| Compound | Space group | Case | Theory | 50% quantile of the κ_L-weighted phonon frequency distribution for a 100 nm grain size [1/cm] | 90% quantile of the κ_L-weighted phonon frequency distribution for a 100 nm grain size [1/cm] |
|---|---|---|---|---|---|
| Nd2NiO4 | P42/ncm | at 300 K | r2SCAN+U | 71 | 288 |
| RhZnAgF6 | P-31c | temp. 300 K | r2SCAN meta-GGA | 50 | 171 |
| Ga2Sr2O5 | Pbca | temp. 600 K | r2SCAN meta-GGA | 46 | 181 |
| CrMg2SrN4 | Pmn21 | temp. 300 K | r2SCAN meta-GGA | 76 | 260 |
| pyrite-type zinc peroxide | - | temp. 300 K | r2SCAN meta-GGA | 111 | 262 |
| Al2Se3 | Cc | at 300 K | r2SCAN meta-GGA | 52 | 128 |
| Mg4B6O12Se | I-43m | temp. 300 K | r2SCAN meta-GGA | 146 | 509 |
| SnZnAsP | R3m | temp. 600 K | r2SCAN meta-GGA | 60 | 99 |